Computed values

crystal & system & method & remark & result \\
\hline
hydrogen-passivated Ge(100)-2×1 surface with one hydrogen atom on each dimer atom & etch step (*Ge)2(*GeH)GeF + F2(g) → (*Ge)(*GeH)GeF2 + *GeF (F2 breaking the Ge-Ge back bond), cell area 1.28 nm² & r2SCAN+rVV10 & its k-points omit Γ, so the gap may be too wide & calculated pre-reaction bandgap of the thin slab with surface states 1.39 eV; calculated HOMO–LUMO gap of the thin slab after the step (including surface states, any gaseous product removed) 1.43 eV \\
bare α-Al2O3(0001) & reaction SiH3* → SiH2* + H* (further dissociation; following SiH3(NiPr2) → SiH3* + NiPr2*; the grafted Si is bonded to one O of the surface), 1.37 nm² cell & r2SCAN+rVV10 & - & d_H-Al (new bond, final state) 1.59 Å; d_Si-O (new bond, final state) 1.68 Å \\